Calculated properties

CuAuAl2S4 in I-4 by hybrid DFT (HSE06) -> density 4.650 g/cm³, average nearest-neighbour interatomic distance 2.303 angstrom, unit-cell edge length a 5.473 angstrom, unit-cell parameter c 10.55 angstrom, mean nearest-neighbour (NN) distance of copper for a coordination number of 4 2.353 angstrom, mean nearest-neighbour (NN) distance of gold for a coordination number of 4 2.502 angstrom
CsRbSrTe₂O₈ in No. 160 by DFT-PBEsol -> E_f -1.55 eV/atom